IGZO (#10), Os substitutional on Ga, Ga and Zn ordered in rows, charge +2, spin 1/2, about Cs symmetry, nucleus: Os with 5 O at 1.82 to 2.06 Å, part of the defect and with the most spin by r2SCAN on HSE06 geometries (remark: transition-metal guests' couplings missed their lab check; the orbital term is left out, and may be large; the isotropic part lacks core polarization; in a test radical the isotropic part was over 25% off the all-electron value) → ¹⁸⁹Os hyperfine anisotropy (A_∥ − A_iso)/2 -72.8 MHz
c-silicon, Os in an interstitial position, charge 0, spin 1, about Td symmetry, nucleus: Os with 10 Si at 2.45 to 2.72 Å, part of the defect and with the most spin by PBEsol on HSE06 geometries (remark: transition-metal guests' couplings missed their lab check; the orbital term is left out, and may be large; the isotropic part lacks core polarization) → ¹⁸⁹Os hyperfine anisotropy (A_∥ − A_iso)/2 0.00 MHz